Calculated properties

r2SCAN meta-GGA run on LiAuTe2 (space group P3m1) finished: ΔH_f = -0.23 eV atom⁻¹
DFT (PBEsol) run on LaAuZnAl2 (space group I-4m2) finished: lowest zone-centre optic mode frequency (negative when imaginary) = 45.20 cm⁻¹, phonon-limited in-plane resistivity ρ_ab at 300 K = 20.25 uOhm cm, c-axis ρ_e-ph at 300 K = 17.16 uOhm cm, electron-phonon coupling constant λ = 0.416, electron mean free path at 300 K = 7.609 nm
DFT-LDA run on InTi2Mo (space group P4/mmm) finished: cell volume per atom = 16.6 Å³/atom
HISS run on CdMg2S2Se (space group R3m) finished: cell volume per atom = 24.5 Å³/atom
r2SCAN meta-GGA run on Ag2In4Ni2BiSb3 (space group C2) (remark: doubtful: the cells may differ in a second way, such as a distortion that only some of them made, so their differences needn't come from the stated change) finished: highest zone-center phonon frequency of the computed cell = 164.4 cm⁻¹
PBEsol0 run on In2GaAlSb3As (space group P1), (001)-plane biaxial strain: +1% finished: cell volume per atom = 29.5 Å³/atom
rVV10 run on H2InI2Br3 (space group P1) finished: ΔH_f = -0.60 eV atom⁻¹
r2SCAN meta-GGA run on InAl2GaAs2Sb2 (space group Pm), under biaxial strain of +1.5% in the (010) plane, other dimensions fixed (remark: without LO-TO splitting) finished: highest-frequency Γ mode without LO–TO splitting = 339 cm⁻¹
WC run on HfZr2TiO8 (space group Pm) finished: computed band gap = 3.41 eV
r2SCAN meta-GGA run on BaPbTi3O8 (space group Cm) finished: orientationally averaged effective hole mass (harmonic average) = 1.591 m_e, highest zone-center phonon frequency of the computed cell = 694.7 cm⁻¹
r2SCAN meta-GGA run on CrB-type calcium monosilicide (space group Cmcm) finished: lowest zone-centre optic mode frequency (negative when imaginary) = 151.5 cm⁻¹, electron-phonon coupling constant λ = 0.239, electron mean free path at 300 K = 9.478 nm
HSE06 hybrid DFT run on ZnYSn2 (space group P4/mmm) finished: bulk modulus B = 65 GPa